Task: estimate the HSE06-D3(BJ)//r2SCAN+rVV10 result for the reaction HfBr3* + F* + HBr(g) → HfBr4* + HF(g) at a top Hf atom (originally bonded to 5 F and 1 O) on amorphous-phase HfO2, θ(F) = 6.7 nm⁻² (1.19 nm² supercell) (remark: not checked against measurements; a state may be metastable; one patch of a glass that a learned potential made; the surface is metastable, as it has a lower form).
Answer: reaction energy of the ligand's uptake -0.03 eV